With r²SCAN+rVV10, we obtain for the etch step (*Ge)2Ge(OH)2 + H2O(g) + NH3(g) → (*Ge)Ge(OH)3 + *GeH + NH3(g) (H2O breaking the Ge-Ge back bond, with NH3 as the proton's relay; once the site has reacted with 1 H2O) on Ge(111) with a monolayer of H (one on each outermost Ge atom) (1.25 nm² surface cell) a zero-point energy correction to the co-adsorption energy of the two reactant molecules of 0.17 eV and a ZPE contribution to the overall reaction energy (reactants and products both separated) of -0.01 eV.